Calculated properties

r²SCAN+rVV10 gives orthorhombic NiAlAsSe in Pca21 a volume of 20.4 Å3/atom.